hexagonal Y₃CuSnSe₇ (P6₃) / r2SCAN / shortest Cu–Se distance 2.34 Å / shortest Sn–Se distance 2.53 Å / shortest Y–Se distance 2.85 Å
Rb3Dy2YS6 (C2/m) / r2SCAN+rVV10 / shortest Dy–S distance 2.76 Å / shortest Y–S distance 2.76 Å / shortest Rb–S distance 3.29 Å
orthorhombic MnIr₆Ga₅ (Immm) / r2SCAN / shortest Ir–Ga distance 2.59 Å / shortest Mn–Ir distance 2.65 Å
FeNi15Ge4 (P4/mmm) / r2SCAN / shortest Fe–Ni distance 2.47 Å / distance between nearest nickel atoms 2.47 Å / shortest Ni–Ge distance 2.50 Å
rhombohedral KCePo₂ (R-3m) / r2SCAN+rVV10 / shortest Ce–Po distance 3.29 Å / shortest K–Po distance 3.58 Å
orthorhombic Sr₃In₉Ga₂ (Immm) / r2SCAN / shortest In–Ga distance 2.86 Å / distance between nearest indium atoms 2.90 Å / shortest Sr–Ga distance 3.34 Å / shortest Sr–In distance 3.53 Å
orthorhombic Sc₄ZrAu₅ (Pmmm) / r2SCAN / shortest Sc–Au distance 2.84 Å / shortest Zr–Au distance 2.96 Å
tetragonal BaCuAg (I-4m2) / r2SCAN / distance between nearest copper atoms 2.43 Å / shortest Cu–Ag distance 2.65 Å / shortest Ba–Cu distance 3.42 Å / shortest Ba–Ag distance 3.45 Å
rhombohedral AgAl₇ (R-3m) / r2SCAN / shortest Ag–Al distance 2.82 Å / distance between nearest aluminum atoms 2.82 Å
cubic SrCaPdAg (F-43m) / r2SCAN / shortest Ca–Pd distance 3.21 Å / shortest Sr–Ag distance 3.21 Å / shortest Sr–Pd distance 3.21 Å
monoclinic MgZr₆Zn₂ (C2/m) / r2SCAN / shortest Mg–Zn distance 2.68 Å / shortest Zr–Zn distance 2.88 Å / distance between nearest zirconium atoms 3.00 Å
tetragonal InGa₉Sn₂ (P4/mmm) / r2SCAN / distance between nearest gallium atoms 2.80 Å / shortest In–Ga distance 2.80 Å / shortest Ga–Sn distance 3.00 Å
Ba4InPu3O12 (Im-3m) / r2SCAN / shortest Pu–O distance 2.16 Å / shortest In–O distance 2.18 Å / shortest Ba–O distance 3.07 Å
monoclinic BaCuFeF₇ (C2) / r2SCAN+U / shortest Cu–F distance 1.85 Å / shortest Fe–F distance 1.88 Å / shortest Ba–F distance 2.68 Å
orthorhombic BaNiScS₃ (Cmcm) / r2SCAN / shortest Ni–S distance 2.28 Å / shortest Sc–S distance 2.57 Å / shortest Ba–S distance 3.12 Å
monoclinic HfTi₂Ni₃PdAs₄ (Pm) / r2SCAN / shortest Ni–As distance 2.34 Å / shortest Pd–As distance 2.43 Å / shortest Ti–As distance 2.49 Å / shortest Hf–As distance 2.70 Å
orthorhombic Cs₂AgCuCl₄ (Fddd) / r2SCAN+rVV10 / shortest Cu–Cl distance 2.38 Å / shortest Ag–Cl distance 2.55 Å / shortest Cs–Cl distance 3.36 Å
Sc2ZrAs (Cmcm) / r2SCAN / shortest Sc–As distance 2.73 Å / shortest Sc–Zr distance 2.91 Å
triclinic Cu₃Cr₄(PO₄)₆ (P-1) / r2SCAN+U / shortest P–O distance 1.49 Å / shortest Cr–O distance 1.89 Å / shortest Cu–O distance 1.91 Å
KCd13 (Fm-3c) / r2SCAN / distance between nearest cadmium atoms 2.87 Å / shortest K–Cd distance 4.01 Å
orthorhombic La₂Pt₄Ga₅ (Fmmm) / r2SCAN / shortest Pt–Ga distance 2.51 Å / shortest La–Pt distance 3.16 Å
orthorhombic Sr₂PdPtIn₄ (Amm2) / r2SCAN / shortest Pd–In distance 2.79 Å / shortest Pt–In distance 2.79 Å / shortest Sr–Pd distance 3.07 Å / shortest Sr–Pt distance 3.09 Å
trigonal Rb₃HgZn₂F₉ (P-3m1) / r2SCAN / shortest Zn–F distance 2.02 Å / shortest Hg–F distance 2.28 Å / shortest Rb–F distance 2.96 Å
tetragonal Ca₈La (I4/mmm) / r2SCAN / distance between nearest calcium atoms 3.82 Å / shortest Ca–La distance 3.85 Å
MgMnIr4Ga2 (P4/mmm) / r2SCAN / shortest Ir–Ga distance 2.61 Å / shortest Mn–Ir distance 2.61 Å / shortest Mg–Ir distance 2.64 Å
orthorhombic Hf₃RhO (Cmcm) / r2SCAN / shortest Hf–O distance 2.29 Å / shortest Hf–Rh distance 2.67 Å
KFeMo2O8 (C2/c) / r2SCAN+U / shortest Mo–O distance 1.72 Å / shortest Fe–O distance 1.99 Å / shortest K–O distance 2.73 Å
Sc2MgAu3 (P4/mmm) / r2SCAN / shortest Sc–Au distance 2.88 Å / shortest Mg–Au distance 2.90 Å
tetragonal Zr₃Fe₂ (P4/mmm) / r2SCAN / shortest Zr–Fe distance 2.75 Å / distance between nearest zirconium atoms 3.12 Å
AcPdTaO6 (P-31c) / r2SCAN / shortest Ta–O distance 1.99 Å / shortest Pd–O distance 2.01 Å / shortest Ac–O distance 2.53 Å
BiSn3Te4 (R-3m) / r2SCAN+rVV10 / shortest Sn–Te distance 3.15 Å / shortest Bi–Te distance 3.18 Å
monoclinic Y₆BiAs₅ (C2/m) / r2SCAN+rVV10 / shortest Y–As distance 2.84 Å / shortest Y–Bi distance 3.05 Å